Simulation summary

According to harmonic transition-state theory on RPBE//rev-vdW-DF2, the reaction BH* → B* + H* on Mo(110) precovered with 10.7 F per nm² (1.12 nm² cell) (remark: the layer rearranges into a higher form than its reference, and a lower one may exist; the layer has a lower arrangement that the search missed; the barrier may be too high, as the path starts above the reactants' lowest state) has a lg(k_fwd/s⁻¹) at 200 °C of 5.0, a lg(k_fwd/s⁻¹) at 300 °C of 6.3 and a lg(k_fwd/s⁻¹) at 400 °C of 7.3.